First-principles data

| Compound | Symmetry | Method | Remark | Heat of formation [eV/atom] |
|---|---|---|---|---|
| CuNi$_3$Al$_4$ | Im$\bar{3}$m | r2SCAN meta-GGA | doubtful: it includes the strain energy of another functional's geometry | -0.6 |